DFT-HSE06 run on wurtzite aluminum nitride (No. 186), substitutional Ge impurity at the N site (Ge_N), charge +2, spin 3/2, about C3v symmetry, nucleus: N with 4 Al at 1.84 to 1.90 Å, 3.37 Å from the atom with the most spin, mean of 3 alike finished: ¹⁴N isotropic hyperfine coupling constant = 2.43 MHz, dipolar hyperfine coupling T of ¹⁴N (A∥ = A_iso + 2T) = 0.91 MHz, ¹⁴N NQCC = 0.21 MHz, nuclear quadrupole coupling asymmetry η = 0.47, spin-up minus spin-down electron count in the atom's Voronoi cell = 0.048 electrons, integrated s spin density inside the atomic PAW sphere = 0.003 electrons